First-principles data

HISS gives the (11-20) surface of corundum-type V2O3 in R-3c (7.2 Å film) a total magnetic moment per atom of 0.80 μB per atom.